| crystal | symmetry | system | method | distance between Li and its nearest neighbor As in the 0 charge state [Å] | magnitude of the Li displacement from its lattice site for defect charge 0 [Å] | distance between Li and its nearest neighbor As in the -1 charge state [Å] | magnitude of the Li displacement from its lattice site for defect charge -1 [Å] | distance between Li and its nearest neighbor As in the -2 charge state [Å] | magnitude of the Li displacement from its lattice site for defect charge -2 [Å] |
|---|---|---|---|---|---|---|---|---|---|
| luzonite AlGa₃As₄ | P4̄3m | Li_Ga defect, ordered phase of the alloy | DD-RSH-CAM | 2.44 | 0.05 | 2.39 | 0.04 | 2.42 | 0.01 |